First-principles data

1. orthorhombic HfWSi (Pnma, #62), at the r2SCAN equilibrium geometry, lattice constants ordered b < a < c: r2SCAN + SOC + Boltzmann transport with a constant mean free path (remark: not checked against measurements) transverse orbital magnetoresistance Δρ/ρ (averaged over three axes, with field times mean free path at 100 T nm) 3.2 %, transverse orbital magnetoresistance Δρ/ρ (averaged over three axes, with field times mean free path at 1000 T nm) 83 %, longitudinal orbital magnetoresistance Δρ/ρ (averaged over three axes, with field times mean free path at 100 T nm) 0.97 %, longitudinal orbital magnetoresistance Δρ/ρ (averaged over three axes, with field times mean free path at 1000 T nm) 20 %
2. ScNi2Si2 (I4/mmm), r2SCAN structure: r2SCAN + Boltzmann transport with a constant mean free path (remark: not checked against measurements) transverse orbital magnetoresistance Δρ/ρ (averaged over three axes, with field times mean free path at 100 T nm) 0.74 %, transverse orbital magnetoresistance Δρ/ρ (averaged over three axes, with field times mean free path at 1000 T nm) 25 %, longitudinal orbital magnetoresistance Δρ/ρ (averaged over three axes, with field times mean free path at 100 T nm) 0.38 %, longitudinal orbital magnetoresistance Δρ/ρ (averaged over three axes, with field times mean free path at 1000 T nm) 12 %
3. cubic Lu₃Ni₆Si₂ (Im3̄m, #229), crystal structure from r2SCAN: LAK + Boltzmann transport with a constant mean free path (remark: not checked against measurements) transverse orbital magnetoresistance Δρ/ρ (averaged over three axes, with field times mean free path at 100 T nm) 5.8 %, transverse orbital magnetoresistance Δρ/ρ (averaged over three axes, with field times mean free path at 1000 T nm) 130 %, longitudinal orbital magnetoresistance Δρ/ρ (averaged over three axes, with field times mean free path at 100 T nm) 1.1 %, longitudinal orbital magnetoresistance Δρ/ρ (averaged over three axes, with field times mean free path at 1000 T nm) 10 %
4. orthorhombic LiLaGe₂ (Pnma, #62), at the r2SCAN equilibrium geometry, lattice constants ordered b < a < c: r2SCAN + SOC + Boltzmann transport with a constant mean free path (remark: not checked against measurements) transverse orbital magnetoresistance Δρ/ρ (averaged over three axes, with field times mean free path at 100 T nm) 2.6 %, transverse orbital magnetoresistance Δρ/ρ (averaged over three axes, with field times mean free path at 1000 T nm) 72 %, longitudinal orbital magnetoresistance Δρ/ρ (averaged over three axes, with field times mean free path at 100 T nm) 0.68 %, longitudinal orbital magnetoresistance Δρ/ρ (averaged over three axes, with field times mean free path at 1000 T nm) 15 %
5. rhombohedral La₃Pt₄ (R3̄, #148), crystal structure from r2SCAN: HSE06 + Boltzmann transport with a constant mean free path (remark: not checked against measurements) transverse orbital magnetoresistance Δρ/ρ (averaged over three axes, with field times mean free path at 100 T nm) 3.0 %, transverse orbital magnetoresistance Δρ/ρ (averaged over three axes, with field times mean free path at 1000 T nm) 80 %, longitudinal orbital magnetoresistance Δρ/ρ (averaged over three axes, with field times mean free path at 100 T nm) 1.8 %, longitudinal orbital magnetoresistance Δρ/ρ (averaged over three axes, with field times mean free path at 1000 T nm) 36 %
6. tetragonal BaMg₂Ge₂ (I4/mmm, #139), crystal structure from r2SCAN: LAK + Boltzmann transport with a constant mean free path (remark: not checked against measurements) transverse orbital magnetoresistance Δρ/ρ (averaged over three axes, with field times mean free path at 100 T nm) 3.4 %, transverse orbital magnetoresistance Δρ/ρ (averaged over three axes, with field times mean free path at 1000 T nm) 130 %, longitudinal orbital magnetoresistance Δρ/ρ (averaged over three axes, with field times mean free path at 100 T nm) 0.90 %, longitudinal orbital magnetoresistance Δρ/ρ (averaged over three axes, with field times mean free path at 1000 T nm) 6.9 %
7. orthorhombic YNiC₂ (Amm2, #38), r2SCAN-optimized geometry with lattice parameters a < b < c: r2SCAN + Boltzmann transport with a constant mean free path (remark: not checked against measurements; the lattice has imaginary phonons at 295 K in one or more functionals) transverse orbital magnetoresistance Δρ/ρ (averaged over three axes, with field times mean free path at 100 T nm) 0.48 %, transverse orbital magnetoresistance Δρ/ρ (averaged over three axes, with field times mean free path at 1000 T nm) 22 %, longitudinal orbital magnetoresistance Δρ/ρ (averaged over three axes, with field times mean free path at 100 T nm) 0.19 %, longitudinal orbital magnetoresistance Δρ/ρ (averaged over three axes, with field times mean free path at 1000 T nm) 11 %
8. orthorhombic Y₃Os₈B₆ (Fmmm, #69), r2SCAN-optimized geometry with lattice parameters a < b < c: r2SCAN + SOC + Boltzmann transport with a constant mean free path (remark: not checked against measurements) transverse orbital magnetoresistance Δρ/ρ (averaged over three axes, with field times mean free path at 100 T nm) 2.7 %, transverse orbital magnetoresistance Δρ/ρ (averaged over three axes, with field times mean free path at 1000 T nm) 73 %, longitudinal orbital magnetoresistance Δρ/ρ (averaged over three axes, with field times mean free path at 100 T nm) 0.86 %, longitudinal orbital magnetoresistance Δρ/ρ (averaged over three axes, with field times mean free path at 1000 T nm) 17 %
9. hexagonal Lu₂Ni₁₂P₇ (P6̄, #174), crystal structure from r2SCAN: HSE06 + Boltzmann transport with a constant mean free path (remark: not checked against measurements) transverse orbital magnetoresistance Δρ/ρ (averaged over three axes, with field times mean free path at 100 T nm) 1.9 %, transverse orbital magnetoresistance Δρ/ρ (averaged over three axes, with field times mean free path at 1000 T nm) 71 %, longitudinal orbital magnetoresistance Δρ/ρ (averaged over three axes, with field times mean free path at 100 T nm) 0.97 %, longitudinal orbital magnetoresistance Δρ/ρ (averaged over three axes, with field times mean free path at 1000 T nm) 21 %
10. hexagonal Zr₅GaSn₃ (P6₃/mcm, #193), crystal structure from r2SCAN: PBEsol + Boltzmann transport with a constant mean free path (remark: not checked against measurements) transverse orbital magnetoresistance Δρ/ρ (averaged over three axes, with field times mean free path at 100 T nm) 4.5 %, transverse orbital magnetoresistance Δρ/ρ (averaged over three axes, with field times mean free path at 1000 T nm) 89 %, longitudinal orbital magnetoresistance Δρ/ρ (averaged over three axes, with field times mean free path at 100 T nm) 2.0 %, longitudinal orbital magnetoresistance Δρ/ρ (averaged over three axes, with field times mean free path at 1000 T nm) 29 %
11. monoclinic LaRuSi₂ (P2₁/m, #11), at the r2SCAN equilibrium geometry, lattice constants ordered b < a < c: LAK + Boltzmann transport with a constant mean free path (remark: not checked against measurements) transverse orbital magnetoresistance Δρ/ρ (averaged over three axes, with field times mean free path at 100 T nm) 1.2 %, transverse orbital magnetoresistance Δρ/ρ (averaged over three axes, with field times mean free path at 1000 T nm) 31 %, longitudinal orbital magnetoresistance Δρ/ρ (averaged over three axes, with field times mean free path at 100 T nm) 0.63 %, longitudinal orbital magnetoresistance Δρ/ρ (averaged over three axes, with field times mean free path at 1000 T nm) 14 %
12. hexagonal Lu₅Sn₃ (P6₃/mcm, #193), crystal structure from r2SCAN: LAK + Boltzmann transport with a constant mean free path (remark: not checked against measurements) transverse orbital magnetoresistance Δρ/ρ (averaged over three axes, with field times mean free path at 100 T nm) 3.8 %, transverse orbital magnetoresistance Δρ/ρ (averaged over three axes, with field times mean free path at 1000 T nm) 67 %, longitudinal orbital magnetoresistance Δρ/ρ (averaged over three axes, with field times mean free path at 100 T nm) 1.6 %, longitudinal orbital magnetoresistance Δρ/ρ (averaged over three axes, with field times mean free path at 1000 T nm) 22 %
13. hexagonal LaCuSi (P6₃/mmc, #194), crystal structure from r2SCAN: r2SCAN + SOC + Boltzmann transport with a constant mean free path (remark: not checked against measurements) transverse orbital magnetoresistance Δρ/ρ (averaged over three axes, with field times mean free path at 100 T nm) 2.6 %, transverse orbital magnetoresistance Δρ/ρ (averaged over three axes, with field times mean free path at 1000 T nm) 60 %, longitudinal orbital magnetoresistance Δρ/ρ (averaged over three axes, with field times mean free path at 100 T nm) 0.27 %, longitudinal orbital magnetoresistance Δρ/ρ (averaged over three axes, with field times mean free path at 1000 T nm) 4.4 %
14. tetragonal LaCu₄P₃ (P4/nmm, #129), crystal structure from r2SCAN: HSE06 + Boltzmann transport with a constant mean free path (remark: not checked against measurements) transverse orbital magnetoresistance Δρ/ρ (averaged over three axes, with field times mean free path at 100 T nm) 4.3 %, transverse orbital magnetoresistance Δρ/ρ (averaged over three axes, with field times mean free path at 1000 T nm) 73 %, longitudinal orbital magnetoresistance Δρ/ρ (averaged over three axes, with field times mean free path at 100 T nm) 1.2 %, longitudinal orbital magnetoresistance Δρ/ρ (averaged over three axes, with field times mean free path at 1000 T nm) 11 %
15. monoclinic NbRh (P2/m, #10), at the r2SCAN equilibrium geometry, lattice constants ordered b < a < c: HSE06 + Boltzmann transport with a constant mean free path (remark: not checked against measurements; the lattice has imaginary phonons at 295 K in one or more functionals) transverse orbital magnetoresistance Δρ/ρ (averaged over three axes, with field times mean free path at 100 T nm) 1.8 %, transverse orbital magnetoresistance Δρ/ρ (averaged over three axes, with field times mean free path at 1000 T nm) 45 %, longitudinal orbital magnetoresistance Δρ/ρ (averaged over three axes, with field times mean free path at 100 T nm) 0.67 %, longitudinal orbital magnetoresistance Δρ/ρ (averaged over three axes, with field times mean free path at 1000 T nm) 14 %
16. tetragonal Pd₅AlI₂ (I4/mmm, #139), crystal structure from r2SCAN: PBEsol + Boltzmann transport with a constant mean free path (remark: not checked against measurements; without dispersion, so weakly bound layers or chains may lie too far apart) transverse orbital magnetoresistance Δρ/ρ (averaged over three axes, with field times mean free path at 100 T nm) 1.5 %, transverse orbital magnetoresistance Δρ/ρ (averaged over three axes, with field times mean free path at 1000 T nm) 55 %, longitudinal orbital magnetoresistance Δρ/ρ (averaged over three axes, with field times mean free path at 100 T nm) 0.53 %, longitudinal orbital magnetoresistance Δρ/ρ (averaged over three axes, with field times mean free path at 1000 T nm) 12 %